First-principles data

When octylphosphonic acid adsorbed on a-SiO2 with a surface OH coverage of 4.1 per nm² (cell footprint 2.90 nm², gas pressure set to 10 Pa) is calculated with transition-state theory on ωB97M-V//r2SCAN+rVV10 (remark: not checked against measurements; one patch of a glass that a learned potential made; the slab has a lower form), the log10 of the equilibrium fractional coverage by the intact molecule, ignoring reactions (250 °C) is -0.7.